Crystal  Functional  Density of states within about 0.4 eV of the Fermi energy [states/eV per atom]
β-Nb$_2$C  MS-PBEl  0.468